DFT (LDA) run on rhombohedral RbWF6 [R-3, No. 148] (remark: doubtful: the cells may be in different spin or electronic states, so their differences needn't come from the stated change) finished: DOS within ~0.2 eV of EF = 1.915 states/eV per atom